Crystal & System & Theory & Remark & Result \\
\hline
Re diffusion along the Σ11 (113)[1$\bar{1}$0] symmetric tilt grain boundary in fcc Rh & - & r2SCAN meta-GGA & this method missed its lab check & energy of the substitutional Re above the most stable state of Re there 0.00 eV; energy of the pair of substitutional Re and a vacancy on Rh sites above the most stable state of Re there 1.51 eV \\
Re atom migration along the coincidence-matched Rh(111)/TiN(111) heterointerface with Ti-terminated TiN & 16:13 surface unit cells, twist angle 13.9°, in-plane strain in TiN of -0.4% and -0.4% & r2SCAN meta-GGA & this method missed its lab check; an idealized interface & energy of the substitutional Re above the most stable state of Re there 0.00 eV \\